First-principles data

FePt6Cu (space group Fm-3m, #225), neutral Vac(Fe) defect, 32 atoms per supercell by DFT-r2SCAN (remark: not the ground state) -> density of states within about 0.4 eV of the Fermi level 0.844 states/eV per atom, spin polarisation near the Fermi level -8.99 %, largest spin moment on one atom 3.543 μB
Sc2RuAgC (space group P4/mmm, #123), N(C) defect, 1/6 substitution by r²SCAN+rVV10 -> density of states within about 0.4 eV of the Fermi level 0.466 states/eV per atom